Relaxed structures from a DFT study of B at the Σ13 (431)[-111] symmetric tilt grain boundary in bcc W

They can include metastable forms and reference structures, such as a clean host or a free molecule. Learned potentials proposed many of the starting structures, and made any amorphous part.

A slab (BW160), relaxed in r2SCAN with the first 24 atoms held:
161
Lattice="10.9777 0 0 -4.574 9.3292 0 0 0 37.17" pbc="T T F"
W -1.469 6.892 16.828
W 1.276 6.892 16.828
W 4.021 6.892 16.828
W 6.765 6.892 16.828
W -0.683 4.277 17.642
W 2.061 4.277 17.642
W 4.806 4.277 17.642
W 7.55 4.277 17.642
W 0.099 1.695 17.963
W 2.843 1.695 17.963
W 5.588 1.695 17.963
W 8.332 1.695 17.963
W -2.188 6.359 19.203
W 0.556 6.359 19.203
W 3.301 6.359 19.203
W 6.045 6.359 19.203
W -2.97 8.942 19.523
W -0.226 8.942 19.523
W 2.519 8.942 19.523
W 5.263 8.942 19.523
W 0.819 2.227 20.337
W 3.563 2.227 20.337
W 6.308 2.227 20.337
W 9.052 2.227 20.337
W 5.658 2.791 6.491
W 8.429 2.808 6.498
W 0.173 2.865 6.5
W 2.912 2.926 6.459
B 2.359 5.18 6.554
W 6.591 0.345 7.011
W 1.119 0.415 7.012
W 3.862 0.351 7.018
W 9.334 0.362 7.025
W 2.986 7.151 7.545
W -2.491 7.214 7.624
W 0.246 7.187 7.581
W 5.746 7.219 7.635
W -1.616 4.707 8.141
W 3.964 4.707 8.12
W 6.663 4.708 8.127
W 1.105 4.673 8.239
W -0.685 2.162 8.815
W 2.077 2.18 8.806
W 4.819 2.158 8.798
W 7.558 2.164 8.805
W -4.333 8.995 9.409
W -1.591 8.985 9.404
W 1.157 8.971 9.393
W 3.892 8.99 9.412
W -0.657 6.481 10.039
W 2.1 6.468 10.032
W 4.843 6.484 10.028
W 7.584 6.477 10.037
W 5.736 3.977 10.642
W 8.478 3.977 10.647
W 0.233 3.967 10.681
W 2.996 3.974 10.659
W 1.152 1.457 11.304
W 3.898 1.454 11.3
W 6.637 1.457 11.299
W 9.38 1.452 11.299
W -2.517 8.264 11.897
W 0.231 8.262 11.894
W 2.972 8.262 11.894
W 5.718 8.263 11.896
W -1.586 5.747 12.543
W 1.159 5.744 12.546
W 3.907 5.744 12.539
W 6.649 5.744 12.539
W 2.053 3.254 13.15
W 4.796 3.254 13.149
W 7.538 3.255 13.146
W -0.697 3.256 13.151
W 0.232 0.739 13.763
W 2.979 0.738 13.76
W 5.722 0.737 13.759
W 8.465 0.737 13.762
W -3.415 7.545 14.366
W -0.67 7.546 14.365
W 2.075 7.545 14.366
W 4.819 7.545 14.365
W 0.255 5.028 15.066
W 3 5.029 15.066
W 5.744 5.029 15.066
W 8.487 5.029 15.069
W 1.12 2.543 15.607
W 3.866 2.543 15.605
W 6.609 2.543 15.606
W 9.353 2.543 15.609
W -2.553 9.312 16.223
W 0.192 9.313 16.223
W 2.935 9.313 16.221
W 5.68 9.312 16.224
W -0.265 4.647 20.943
W 2.479 4.647 20.943
W 5.224 4.647 20.943
W 7.968 4.648 20.943
W -1.166 7.208 21.56
W 1.578 7.208 21.559
W 4.323 7.208 21.56
W 7.067 7.208 21.56
W 2.543 0.364 22.099
W 5.288 0.364 22.098
W 8.032 0.364 22.098
W 10.777 0.365 22.099
W -1.127 2.88 22.8
W 1.617 2.88 22.8
W 4.362 2.88 22.8
W 7.106 2.88 22.8
W -2.053 5.402 23.404
W 0.691 5.402 23.404
W 3.435 5.402 23.404
W 6.18 5.402 23.404
W -2.982 7.92 24.018
W -0.237 7.92 24.018
W 2.507 7.92 24.018
W 5.251 7.92 24.018
W 0.705 1.078 24.624
W 3.449 1.078 24.624
W 6.194 1.078 24.624
W 8.938 1.078 24.624
W -0.23 3.597 25.268
W 2.515 3.597 25.268
W 5.259 3.597 25.268
W 8.003 3.597 25.268
W -1.137 6.122 25.86
W 1.607 6.122 25.86
W 4.352 6.122 25.86
W 7.096 6.122 25.86
W -2.035 8.64 26.519
W 0.709 8.64 26.519
W 3.453 8.64 26.519
W 6.198 8.64 26.519
W 1.637 1.804 27.133
W 4.381 1.804 27.133
W 7.126 1.804 27.133
W 9.87 1.804 27.132
W -2.058 4.321 27.749
W 0.686 4.321 27.749
W 3.43 4.321 27.749
W 6.175 4.322 27.749
W -2.961 6.833 28.353
W -0.217 6.833 28.353
W 2.527 6.833 28.353
W 5.272 6.833 28.353
W 0.705 0.04 29.037
W 3.45 0.04 29.037
W 6.194 0.04 29.037
W 8.938 0.04 29.037
W -0.219 2.539 29.538
W 2.525 2.539 29.538
W 5.269 2.539 29.538
W 8.014 2.539 29.538
W -1.19 5.026 30.14
W 1.554 5.026 30.14
W 4.299 5.026 30.14
W 7.043 5.026 30.14
W -2.117 7.465 30.668
W 0.628 7.465 30.668
W 3.372 7.465 30.668
W 6.116 7.465 30.668

A slab (BW159), relaxed in r2SCAN with the first 24 atoms held:
160
Lattice="10.9777 0 0 -4.574 9.3292 0 0 0 37.17" pbc="T T F"
W -1.469 6.892 16.828
W 1.276 6.892 16.828
W 4.021 6.892 16.828
W 6.765 6.892 16.828
W -0.683 4.277 17.642
W 2.061 4.277 17.642
W 4.806 4.277 17.642
W 7.55 4.277 17.642
W 0.099 1.695 17.963
W 2.843 1.695 17.963
W 5.588 1.695 17.963
W 8.332 1.695 17.963
W -2.188 6.359 19.203
W 0.556 6.359 19.203
W 3.301 6.359 19.203
W 6.045 6.359 19.203
W -2.97 8.942 19.523
W -0.226 8.942 19.523
W 2.519 8.942 19.523
W 5.263 8.942 19.523
W 0.819 2.227 20.337
W 3.563 2.227 20.337
W 6.308 2.227 20.337
W 9.052 2.227 20.337
W 0.17 2.801 6.497
W 2.914 2.801 6.497
W 5.659 2.801 6.497
W 8.403 2.801 6.497
W 1.097 0.362 7.025
W 3.841 0.362 7.025
W 6.585 0.362 7.025
W 9.33 0.362 7.025
W -2.507 7.204 7.627
W 0.238 7.204 7.627
W 2.982 7.204 7.627
W 5.727 7.204 7.627
W -1.582 4.705 8.129
W 1.162 4.705 8.129
W 3.907 4.705 8.129
W 6.651 4.705 8.129
W -0.675 2.169 8.812
W 2.07 2.169 8.812
W 4.814 2.169 8.812
W 7.559 2.169 8.812
W -4.346 8.987 9.416
W -1.601 8.987 9.416
W 1.143 8.987 9.416
W 3.888 8.987 9.416
W -0.65 6.469 10.033
W 2.094 6.469 10.033
W 4.839 6.469 10.033
W 7.583 6.469 10.033
W 0.251 3.976 10.647
W 2.996 3.976 10.647
W 5.74 3.976 10.647
W 8.485 3.976 10.647
W 1.15 1.458 11.306
W 3.894 1.458 11.306
W 6.639 1.458 11.306
W 9.383 1.458 11.306
W -2.517 8.262 11.898
W 0.227 8.262 11.898
W 2.972 8.262 11.898
W 5.716 8.262 11.898
W -1.582 5.743 12.541
W 1.162 5.743 12.541
W 3.907 5.743 12.541
W 6.651 5.743 12.541
W -0.695 3.256 13.148
W 2.049 3.256 13.148
W 4.794 3.256 13.148
W 7.538 3.256 13.148
W 0.233 0.738 13.762
W 2.978 0.738 13.762
W 5.722 0.738 13.762
W 8.467 0.738 13.762
W -3.414 7.545 14.366
W -0.67 7.545 14.366
W 2.075 7.545 14.366
W 4.819 7.545 14.366
W 0.256 5.03 15.067
W 3.001 5.03 15.067
W 5.745 5.029 15.067
W 8.49 5.029 15.067
W 1.121 2.544 15.606
W 3.865 2.544 15.606
W 6.61 2.544 15.606
W 9.354 2.544 15.606
W -2.552 9.313 16.223
W 0.192 9.313 16.223
W 2.937 9.313 16.223
W 5.681 9.313 16.223
W -0.265 4.648 20.942
W 2.478 4.648 20.944
W 5.224 4.647 20.943
W 7.969 4.648 20.946
W -1.167 7.21 21.56
W 1.576 7.208 21.559
W 4.323 7.208 21.558
W 7.067 7.21 21.558
W 2.542 0.365 22.099
W 5.287 0.365 22.101
W 8.03 0.365 22.098
W 10.776 0.365 22.099
W -1.128 2.88 22.799
W 1.616 2.881 22.8
W 4.361 2.879 22.799
W 7.105 2.879 22.799
W -2.054 5.402 23.401
W 0.685 5.403 23.406
W 3.434 5.402 23.402
W 6.178 5.4 23.401
W -2.982 7.917 24.02
W -0.24 7.92 24.022
W 2.506 7.919 24.014
W 5.25 7.921 24.014
W 0.702 1.078 24.627
W 3.447 1.076 24.625
W 6.189 1.077 24.626
W 8.935 1.08 24.623
W -0.234 3.599 25.271
W 2.512 3.595 25.266
W 5.257 3.593 25.266
W 8.003 3.601 25.266
W -1.137 6.128 25.879
W 1.6 6.119 25.853
W 4.355 6.12 25.853
W 7.096 6.12 25.853
W -2.038 8.644 26.522
W 0.712 8.639 26.524
W 3.455 8.647 26.509
W 6.194 8.643 26.514
W 1.631 1.805 27.14
W 4.376 1.799 27.141
W 7.124 1.806 27.135
W 9.864 1.811 27.134
W 3.425 4.31 27.742
W 6.17 4.311 27.746
W -2.061 4.329 27.758
W 0.687 4.33 27.754
W 2.546 6.819 28.292
W 5.281 6.833 28.344
W -2.984 6.835 28.351
W -0.211 6.855 28.394
W 0.693 0.048 29.031
W 3.433 0.013 29.01
W 8.928 0.026 29.041
W 6.188 0.001 29.054
W -0.233 2.541 29.535
W 2.512 2.546 29.546
W 5.253 2.528 29.54
W 7.999 2.533 29.546
W -1.21 5.039 30.115
W 4.289 5.034 30.126
W 7.021 5.011 30.138
W 1.545 5.086 30.125
B 1.176 7.353 30.157
W 3.353 7.449 30.62
W -2.2 7.472 30.634
W 6.138 7.45 30.666

A slab (W159), relaxed in r2SCAN with the first 24 atoms held:
159
Lattice="10.9777 0 0 -4.574 9.3292 0 0 0 37.17" pbc="T T F"
W -1.468 6.892 16.828
W 1.276 6.892 16.828
W 4.021 6.892 16.828
W 6.765 6.892 16.828
W -0.683 4.277 17.642
W 2.061 4.277 17.642
W 4.806 4.277 17.642
W 7.55 4.277 17.642
W 0.099 1.695 17.963
W 2.843 1.695 17.963
W 5.588 1.695 17.963
W 8.332 1.695 17.963
W -2.188 6.359 19.203
W 0.556 6.359 19.203
W 3.301 6.359 19.203
W 6.045 6.359 19.203
W -2.97 8.942 19.523
W -0.226 8.942 19.523
W 2.519 8.942 19.523
W 5.263 8.942 19.523
W 0.819 2.227 20.337
W 3.563 2.227 20.337
W 6.308 2.227 20.337
W 9.052 2.227 20.337
W 0.17 2.8 6.497
W 2.915 2.801 6.497
W 5.659 2.8 6.497
W 8.403 2.8 6.497
W 1.097 0.362 7.025
W 3.841 0.362 7.025
W 6.585 0.362 7.025
W 9.33 0.362 7.025
W -2.507 7.204 7.627
W 0.238 7.204 7.627
W 2.982 7.204 7.627
W 5.727 7.204 7.627
W -1.582 4.704 8.129
W 1.162 4.704 8.129
W 3.907 4.704 8.129
W 6.651 4.704 8.128
W -0.675 2.169 8.812
W 2.07 2.169 8.812
W 4.814 2.169 8.812
W 7.559 2.169 8.812
W -4.346 8.986 9.416
W -1.601 8.986 9.416
W 1.143 8.986 9.416
W 3.888 8.986 9.416
W -0.65 6.469 10.033
W 2.094 6.469 10.033
W 4.839 6.469 10.033
W 7.583 6.469 10.033
W 0.251 3.976 10.647
W 2.996 3.976 10.646
W 5.74 3.976 10.646
W 8.485 3.976 10.646
W 1.15 1.457 11.306
W 3.894 1.457 11.306
W 6.638 1.458 11.306
W 9.383 1.457 11.306
W -2.517 8.262 11.897
W 0.227 8.262 11.898
W 2.972 8.262 11.898
W 5.716 8.262 11.898
W -1.582 5.742 12.541
W 1.162 5.742 12.541
W 3.907 5.742 12.541
W 6.651 5.742 12.541
W -0.695 3.255 13.147
W 2.049 3.255 13.148
W 4.794 3.255 13.148
W 7.538 3.255 13.148
W 0.233 0.738 13.762
W 2.978 0.738 13.762
W 5.722 0.738 13.762
W 8.467 0.738 13.762
W -3.414 7.545 14.366
W -0.669 7.545 14.365
W 2.075 7.545 14.365
W 4.819 7.545 14.366
W 0.256 5.029 15.067
W 3.001 5.029 15.067
W 5.745 5.029 15.067
W 8.489 5.029 15.067
W 1.121 2.543 15.606
W 3.865 2.543 15.606
W 6.61 2.543 15.606
W 9.354 2.543 15.606
W -2.552 9.312 16.223
W 0.192 9.312 16.222
W 2.937 9.312 16.223
W 5.681 9.312 16.223
W -0.265 4.649 20.944
W 2.477 4.649 20.945
W 5.223 4.649 20.944
W 7.97 4.649 20.948
W -1.164 7.211 21.559
W 1.577 7.208 21.561
W 4.322 7.209 21.558
W 7.069 7.209 21.559
W 2.543 0.365 22.099
W 5.287 0.365 22.101
W 8.03 0.366 22.1
W 10.776 0.364 22.1
W -1.125 2.879 22.798
W 1.617 2.881 22.799
W 4.362 2.879 22.798
W 7.106 2.879 22.799
W -2.053 5.402 23.404
W 0.684 5.405 23.41
W 3.432 5.403 23.406
W 6.177 5.402 23.403
W -2.979 7.914 24.019
W -0.236 7.918 24.027
W 2.506 7.919 24.016
W 5.252 7.919 24.013
W 0.701 1.079 24.625
W 3.446 1.077 24.624
W 6.188 1.076 24.63
W 8.933 1.08 24.624
W -0.23 3.601 25.269
W 2.514 3.599 25.263
W 5.26 3.593 25.264
W 8.008 3.603 25.261
W -1.128 6.131 25.897
W 1.611 6.123 25.871
W 4.349 6.123 25.861
W 7.097 6.119 25.853
W -2.038 8.642 26.518
W 0.71 8.636 26.525
W 3.457 8.634 26.509
W 6.198 8.64 26.508
W 1.631 1.81 27.13
W 4.365 1.808 27.133
W 7.118 1.798 27.139
W 9.861 1.806 27.131
W 3.432 4.324 27.739
W 6.178 4.312 27.739
W -2.055 4.321 27.757
W 0.691 4.324 27.754
W 5.275 6.828 28.333
W -2.972 6.832 28.353
W 2.508 6.845 28.379
W -0.204 6.855 28.413
W 0.698 0.041 29.025
W 3.449 0.019 28.984
W 8.937 0.021 29.037
W 6.208 0.057 28.986
W -0.24 2.52 29.524
W 2.502 2.55 29.547
W 5.254 2.536 29.534
W 8.005 2.536 29.551
W -1.193 5.018 30.108
W 1.572 4.984 30.103
W 4.296 5.035 30.128
W 7.021 5.016 30.132
W -2.167 7.466 30.622
W 3.447 7.459 30.645
W 6.121 7.451 30.647

A slab (BW160), relaxed in r2SCAN with the first 24 atoms held:
161
Lattice="10.9777 0 0 -4.574 9.3292 0 0 0 37.17" pbc="T T F"
W -1.469 6.892 16.828
W 1.276 6.892 16.828
W 4.021 6.892 16.828
W 6.765 6.892 16.828
W -0.683 4.277 17.642
W 2.061 4.277 17.642
W 4.806 4.277 17.642
W 7.55 4.277 17.642
W 0.099 1.695 17.963
W 2.843 1.695 17.963
W 5.588 1.695 17.963
W 8.332 1.695 17.963
W -2.188 6.359 19.203
W 0.556 6.359 19.203
W 3.301 6.359 19.203
W 6.045 6.359 19.203
W -2.97 8.942 19.523
W -0.226 8.942 19.523
W 2.519 8.942 19.523
W 5.263 8.942 19.523
W 0.819 2.227 20.337
W 3.563 2.227 20.337
W 6.308 2.227 20.337
W 9.052 2.227 20.337
W 0.17 2.801 6.498
W 2.914 2.801 6.498
W 5.659 2.801 6.498
W 8.403 2.801 6.498
W 1.097 0.362 7.026
W 3.841 0.362 7.026
W 6.585 0.362 7.026
W 9.33 0.362 7.026
W -2.507 7.204 7.628
W 0.238 7.204 7.628
W 2.982 7.204 7.628
W 5.727 7.204 7.628
W -1.582 4.705 8.129
W 1.162 4.705 8.129
W 3.907 4.705 8.129
W 6.651 4.705 8.129
W -0.675 2.169 8.813
W 2.07 2.169 8.813
W 4.814 2.169 8.813
W 7.559 2.169 8.813
W -4.346 8.987 9.417
W -1.601 8.987 9.417
W 1.143 8.987 9.417
W 3.887 8.987 9.417
W -0.65 6.469 10.034
W 2.094 6.469 10.033
W 4.839 6.469 10.034
W 7.583 6.469 10.034
W 0.251 3.976 10.647
W 2.996 3.976 10.647
W 5.74 3.976 10.647
W 8.485 3.976 10.647
W 1.15 1.458 11.306
W 3.894 1.458 11.306
W 6.638 1.458 11.306
W 9.383 1.458 11.306
W -2.517 8.262 11.898
W 0.227 8.262 11.898
W 2.972 8.262 11.898
W 5.716 8.262 11.898
W -1.582 5.743 12.541
W 1.162 5.743 12.541
W 3.907 5.743 12.542
W 6.651 5.743 12.542
W -0.695 3.256 13.148
W 2.049 3.256 13.148
W 4.794 3.256 13.148
W 7.538 3.256 13.148
W 0.233 0.738 13.762
W 2.978 0.738 13.762
W 5.722 0.738 13.762
W 8.467 0.738 13.762
W -3.414 7.545 14.366
W -0.67 7.545 14.366
W 2.075 7.545 14.366
W 4.819 7.545 14.366
W 0.256 5.029 15.067
W 3.001 5.03 15.067
W 5.745 5.03 15.067
W 8.49 5.03 15.067
W 1.121 2.544 15.606
W 3.865 2.544 15.606
W 6.61 2.544 15.606
W 9.354 2.544 15.606
W -2.552 9.312 16.224
W 0.192 9.312 16.223
W 2.936 9.312 16.223
W 5.681 9.313 16.223
W -0.265 4.648 20.941
W 2.479 4.647 20.942
W 5.223 4.647 20.943
W 7.968 4.647 20.943
W -1.166 7.208 21.56
W 1.578 7.207 21.559
W 4.323 7.206 21.559
W 7.069 7.206 21.56
W 2.544 0.364 22.099
W 5.286 0.364 22.098
W 8.03 0.363 22.094
W 10.776 0.362 22.097
W -1.126 2.88 22.799
W 1.617 2.88 22.802
W 4.361 2.88 22.802
W 7.105 2.879 22.8
W -2.052 5.401 23.406
W 0.691 5.402 23.404
W 3.435 5.401 23.406
W 6.181 5.401 23.406
W -2.98 7.918 24.02
W -0.237 7.918 24.02
W 2.506 7.92 24.017
W 5.253 7.919 24.015
W 0.711 1.077 24.622
W 3.447 1.077 24.629
W 6.191 1.079 24.626
W 8.939 1.08 24.62
W -0.229 3.597 25.267
W 2.514 3.596 25.274
W 5.258 3.597 25.272
W 8.003 3.601 25.268
W -1.134 6.121 25.866
W 1.607 6.121 25.862
W 4.354 6.119 25.859
W 7.101 6.119 25.863
W -2.033 8.642 26.523
W 0.701 8.646 26.523
W 3.447 8.633 26.51
W 6.202 8.63 26.511
W 1.628 1.809 27.146
W 4.364 1.813 27.147
W 7.116 1.807 27.13
W 9.852 1.785 27.082
W 0.691 4.329 27.736
W 6.179 4.323 27.747
W -2.046 4.313 27.757
W 3.431 4.327 27.761
W 2.552 6.868 28.332
W -2.931 6.819 28.367
W -0.205 6.839 28.369
W 5.289 6.829 28.354
W 0.715 0.007 29.016
W 8.938 0.036 29.008
W 6.183 0.052 29.033
W 3.434 0.058 29.05
W -0.273 2.473 29.509
W 5.238 2.547 29.546
W 7.987 2.543 29.527
W 2.478 2.558 29.638
W 4.344 5.026 30.143
W 7.078 5.028 30.145
W -1.126 4.969 30.225
W 1.625 5.112 30.152
W -2.095 7.455 30.683
W 0.623 7.514 30.674
W 3.391 7.496 30.651
W 6.141 7.466 30.667
B 0.646 3.527 31.069

A slab (W160), relaxed in r2SCAN with the first 24 atoms held:
160
Lattice="10.9777 0 0 -4.574 9.3292 0 0 0 37.17" pbc="T T F"
W -1.469 6.892 16.828
W 1.276 6.892 16.828
W 4.021 6.892 16.828
W 6.765 6.892 16.828
W -0.683 4.277 17.642
W 2.061 4.277 17.642
W 4.806 4.277 17.642
W 7.55 4.277 17.642
W 0.099 1.695 17.963
W 2.843 1.695 17.963
W 5.588 1.695 17.963
W 8.332 1.695 17.963
W -2.188 6.359 19.203
W 0.556 6.359 19.203
W 3.301 6.359 19.203
W 6.045 6.359 19.203
W -2.97 8.942 19.523
W -0.226 8.942 19.523
W 2.519 8.942 19.523
W 5.263 8.942 19.523
W 0.819 2.227 20.337
W 3.563 2.227 20.337
W 6.308 2.227 20.337
W 9.052 2.227 20.337
W 0.171 2.801 6.498
W 2.915 2.801 6.498
W 5.66 2.801 6.498
W 8.404 2.801 6.498
W 1.098 0.363 7.026
W 3.842 0.363 7.026
W 6.587 0.363 7.026
W 9.331 0.363 7.026
W -2.506 7.204 7.627
W 0.239 7.204 7.627
W 2.983 7.204 7.627
W 5.727 7.204 7.627
W -1.581 4.705 8.129
W 1.163 4.705 8.129
W 3.908 4.705 8.129
W 6.652 4.705 8.129
W -0.674 2.17 8.812
W 2.071 2.17 8.812
W 4.815 2.17 8.812
W 7.559 2.17 8.812
W -4.345 8.987 9.417
W -1.6 8.987 9.417
W 1.144 8.987 9.417
W 3.888 8.987 9.417
W -0.649 6.47 10.033
W 2.095 6.47 10.033
W 4.84 6.47 10.033
W 7.584 6.47 10.033
W 0.252 3.977 10.647
W 2.997 3.977 10.647
W 5.741 3.977 10.647
W 8.485 3.977 10.647
W 1.15 1.458 11.306
W 3.895 1.458 11.306
W 6.639 1.458 11.306
W 9.384 1.458 11.306
W -2.516 8.262 11.898
W 0.228 8.262 11.898
W 2.973 8.262 11.898
W 5.717 8.262 11.898
W -1.581 5.743 12.541
W 1.163 5.743 12.541
W 3.907 5.743 12.541
W 6.652 5.743 12.541
W -0.694 3.256 13.148
W 2.05 3.256 13.148
W 4.794 3.256 13.148
W 7.539 3.256 13.148
W 0.234 0.738 13.762
W 2.978 0.738 13.762
W 5.723 0.738 13.762
W 8.467 0.738 13.762
W -3.414 7.545 14.366
W -0.669 7.545 14.366
W 2.075 7.545 14.366
W 4.819 7.545 14.366
W 0.257 5.03 15.067
W 3.001 5.03 15.067
W 5.746 5.03 15.067
W 8.49 5.03 15.067
W 1.121 2.544 15.606
W 3.866 2.544 15.606
W 6.61 2.544 15.606
W 9.355 2.544 15.606
W -2.552 9.313 16.223
W 0.192 9.313 16.223
W 2.937 9.313 16.223
W 5.681 9.313 16.223
W -0.266 4.647 20.942
W 2.479 4.647 20.943
W 5.223 4.647 20.942
W 7.967 4.647 20.942
W -1.167 7.208 21.56
W 1.578 7.208 21.56
W 4.322 7.208 21.56
W 7.067 7.208 21.56
W 2.543 0.364 22.098
W 5.287 0.364 22.098
W 8.031 0.364 22.098
W 10.776 0.364 22.098
W -1.128 2.88 22.8
W 1.617 2.88 22.8
W 4.361 2.88 22.8
W 7.105 2.88 22.8
W -2.054 5.402 23.404
W 0.69 5.402 23.404
W 3.434 5.402 23.404
W 6.179 5.402 23.404
W -2.983 7.92 24.018
W -0.239 7.92 24.018
W 2.506 7.92 24.018
W 5.25 7.92 24.018
W 0.704 1.078 24.624
W 3.448 1.078 24.624
W 6.193 1.078 24.624
W 8.937 1.078 24.624
W -0.231 3.597 25.268
W 2.513 3.597 25.268
W 5.257 3.597 25.268
W 8.002 3.597 25.268
W -1.139 6.122 25.859
W 1.606 6.122 25.86
W 4.35 6.122 25.86
W 7.095 6.122 25.859
W -2.037 8.64 26.519
W 0.707 8.64 26.518
W 3.452 8.641 26.519
W 6.196 8.64 26.518
W 1.635 1.804 27.132
W 4.38 1.804 27.132
W 7.124 1.804 27.132
W 9.869 1.804 27.132
W -2.061 4.321 27.749
W 0.684 4.322 27.749
W 3.428 4.322 27.749
W 6.173 4.321 27.748
W -2.964 6.833 28.353
W -0.219 6.834 28.353
W 2.526 6.834 28.353
W 5.269 6.834 28.353
W 0.704 0.039 29.037
W 3.448 0.04 29.037
W 6.191 0.04 29.037
W 8.937 0.04 29.037
W -0.221 2.539 29.538
W 2.523 2.539 29.538
W 5.267 2.539 29.538
W 8.012 2.539 29.538
W -1.192 5.026 30.14
W 1.552 5.026 30.14
W 4.296 5.027 30.14
W 7.041 5.026 30.14
W -2.12 7.465 30.668
W 0.625 7.465 30.667
W 3.371 7.465 30.668
W 6.114 7.465 30.668
